Computed values

PBEsol gives monoclinic GeSi₂N₄ (space group No. 6) ((001) plane strained biaxially by +2.4%, remaining dimensions unchanged) a mean electron effective mass of 0.38 electron masses.
PBEsol predicts that Y2Sc3In2N7 (space group R3m) (+1% biaxial strain in the (0001) plane, other dimensions held) has a mean electron effective mass of 0.44 electron masses.